DFT results

Compound & Space group & Case & Theory & Result \\
\hline
LiC & Immm & +1% biaxial strain in the (010) plane & PBEsol+D3(BJ) & hole mass (harmonic mean over directions) 1.596 m_e; energy relative to the unstrained cell 0.740 meV/atom; mean in-plane stress, positive in tension 1.054 GPa \\
Al2CTe & R3m & - & r²SCAN & hole mass (harmonic mean over directions) 0.284 m_e \\
TiSiC2 & R3m & - & GGA-PBEsol & hole mass (harmonic mean over directions) 1.392 m_e; shear modulus (Hill average) 64.03 GPa; Young's modulus (Hill average) 172.7 GPa; elastic constant C11 349.2 GPa; elastic constant C12 113.5 GPa \\
ScInO3 & R32 & +1% biaxial strain in the (0001) plane & r²SCAN & hole mass (harmonic mean over directions) 1.479 m_e; energy relative to the unstrained cell 2.406 meV/atom; mean in-plane stress, positive in tension 3.360 GPa \\